Calculated properties

We ran r2SCAN+D3(BJ)-ATM on S substituting for O (next to 2 Sn and 2 Zn) in Zn4HfSnO8 (P2/m) (1 in 16) and found that its energy of substitution is 2.84 eV.
When a substitutional indium impurity at the aluminum site in Ag$_{5}$Al$_{2}$ (P$\bar{1}$) (1/8 substitution) is calculated with WC (remark: doubtful: it includes the strain energy of another functional's geometry), the energy of substitution is 0.31 eV.
When Cu substituting for Sn in La2Sn2O7 (Fd-3m) (1 in 8) is calculated with PET-OMat-S+D3(BJ) (machine-learned potential), the energy of substitution is 5.88 eV.
When a substitutional nitrogen impurity at the carbon site in disilicon carbide (I4$_{1}$/amd) (1/10 substitution) is calculated with LDA+SOC, the energy of substitution is -0.33 eV.
We ran SCAN+rVV10 on a substitutional palladium impurity at the germanium site in strontium orthogermanate (P2$_{1}$/c) (1/4 substitution) (remark: doubtful: it includes the strain energy of another functional's geometry) and found that its energy of substitution is 6.61 eV.
We ran PET-OMat-S (machine-learned potential) on a substitutional indium impurity at the tantalum site in D022 tantalum trialuminide (1/9 substitution) and found that its energy of substitution is 2.95 eV.
When a substitutional germanium impurity at the arsenic site (site 1 of 2) in K$_{2}$Mo$_{3}$As$_{3}$ (P$\bar{6}$m2) (1/12 substitution) is calculated with DFT-PBEsol, the energy of substitution is 1.10 eV.
When a substitutional iodine impurity at the sulfur site in CuHfNS (R$\bar{3}$m) (1/8 substitution) is calculated with DFT (LDA) (remark: doubtful: it includes the strain energy of another functional's geometry), the energy of substitution is 1.74 eV.
When a substitutional nitrogen impurity at the carbon site in V$_{3}$SiC (Cmcm) (1/6 substitution) is calculated with DFT-r2SCAN, the energy of substitution is -1.26 eV.
We ran DFT-HSE06 on Mg substituting for Ag in Ag2GeSTe2 (Cm) (1 in 12) and found that its energy of substitution is -1.35 eV.
We ran DFT-r2SCAN on a substitutional zinc impurity at the aluminum site (site 1 of 3) in Ga$_{3}$Al$_{3}$P$_{5}$Sb (P3m1) (1/9 substitution) and found that its energy of substitution is 0.35 eV.
We ran r2SCAN+SOC on a substitutional mercury impurity at the aluminum site (site 1 of 3) in MgLa$_{2}$Zn$_{3}$Al$_{4}$ (C222) (1/12 substitution) (remark: doubtful: it includes the strain energy of another functional's geometry) and found that its energy of substitution is 0.15 eV.
When a substitutional sulfur impurity at the tellurium site in Y$_{10}$In$_{3}$Te$_{3}$ (P$\bar{6}$2m) (1/6 substitution) is calculated with DFT-PBEsol, the energy of substitution is -0.31 eV.
We ran DFT-r2SCAN on a substitutional lutetium impurity at the gadolinium site in M'-gadolinium tantalate (1/4 substitution) and found that its energy of substitution is -0.04 eV.
When a substitutional tantalum impurity at the titanium site (next to 8 Ir and 4 Ti) in Ti$_{5}$MnIr$_{6}$ (P2/m) (1/10 substitution) is calculated with MS-B86bl (remark: not the ground state; doubtful: it includes the strain energy of another functional's geometry), the energy of substitution is 0.85 eV.
We ran DFT-HSE06 on a substitutional gold impurity at the cadmium site in AgCuCdSiTe$_{4}$ (I$\bar{4}$) (1/5 substitution) and found that its energy of substitution is 1.30 eV.
We ran DFT-HSE06 on a substitutional tin impurity at the silicon site in Sc$_{3}$SiTe$_{2}$ (C2/m) (1/6 substitution) and found that its energy of substitution is 0.49 eV.
We ran DFT-PBEsol on a substitutional bismuth impurity at the niobium site in NbRu$_{2}$Al (Fm$\bar{3}$m) (1/8 substitution) and found that its energy of substitution is 2.64 eV.
When a substitutional germanium impurity at the antimony site (site 1 of 3) in In$_{7}$AlAs$_{5}$Sb$_{3}$ (Pm) (1/6 substitution) is calculated with MS0 (remark: doubtful: it includes the strain energy of another functional's geometry), the energy of substitution is 0.97 eV.
We ran MACE-MPA-0 (machine-learned potential) on a substitutional silicon impurity at the arsenic site in CsZnAs (C2/m) (1/12 substitution) and found that its energy of substitution is 1.47 eV.
When a substitutional titanium impurity at the lanthanum site in SrLaNiO$_{4}$ (Cmcm) (1/4 substitution) is calculated with r2SCAN+rVV10 (remark: doubtful: it includes the strain energy of another functional's geometry), the energy of substitution is 0.57 eV.
When a substitutional lead impurity at the gold site in B11 TiAu (1/16 substitution) is calculated with DFT-PBEsol, the energy of substitution is 1.30 eV.
When a substitutional hafnium impurity at the zirconium site in Zr$_{2}$AgS$_{4}$ (I4$_{1}$/amd) (1/8 substitution) is calculated with DFT-HSE06, the energy of substitution is 0.10 eV.
We ran r2SCAN+rVV10 on Pd substituting for Ru in RuAl2 (I4/mmm) (1 in 16) and found that its energy of substitution is 0.78 eV.
We ran DFT-PBEsol on a substitutional fluorine impurity at the oxygen site (4-fold site) in Rb$_{2}$Li$_{2}$ThO$_{4}$ (C2/m) (1/16 substitution) and found that its energy of substitution is 0.83 eV.
We ran DFT-PBEsol on a substitutional phosphorus impurity at the sulfur site in HgGe$_{2}$S$_{2}$ (R$\bar{3}$m) (1/14 substitution) and found that its energy of substitution is 0.43 eV.
When a substitutional magnesium impurity at the aluminum site (site 3 of 3) in InAl$_{3}$PAs$_{3}$ (Pmm2) (1/12 substitution) is calculated with DFT-HSE06 (remark: doubtful: it includes the strain energy of another functional's geometry), the energy of substitution is 1.18 eV.
We ran DFT-HSE06 on K substituting for Sr (15-fold site) in Sr3Cu4Al2 (C2/m) (1 in 9) and found that its energy of substitution is 1.23 eV.
When a substitutional tungsten impurity at the titanium site (site 2 of 3) in Ti$_{5}$Pd (Cmmm) (1/20 substitution) is calculated with SevenNet-0 (machine-learned potential), the energy of substitution is -0.23 eV.
When a substitutional tin impurity at the antimony site (site 1 of 2) in Al$_{5}$As$_{3}$Sb$_{2}$ (Cm) (1/6 substitution) is calculated with DFT-PBEsol, the energy of substitution is 1.12 eV.
We ran SCAN on Br substituting for Se in Sc4As3Se (Pm-3m) (1 in 4) (remark: doubtful: it includes the strain energy of another functional's geometry) and found that its energy of substitution is 1.27 eV.
We ran DFT-PBEsol on Ag substituting for Pd (site 1 of 4) in Hf2Pd9Sn (P4/mmm) (1 in 18) and found that its energy of substitution is 0.99 eV.